Within PBE+D3, P_S in Ga4TeSe2S (space group P3m1) (substituted fraction x = 1/4) (remark: doubtful: it includes the strain energy of another functional's geometry) is found to have a substitutional energy of 1.41 eV.

the TaMo (100) surface (space group Cmmm) (6.4 Å slab) was studied in GGA-PBEsol, where its electronic density of states near the Fermi level (within about 0.2 eV) equals 1.753 states/eV per atom.